Simulation summary

r2SCAN, from the Fermi surface gives Y4CN in C2/m, no. 12 a mean plasma frequency of 2.77 eV.

r2SCAN predicts that TiMoAs2 in P21/m has a volume of 17 Å³ per atom.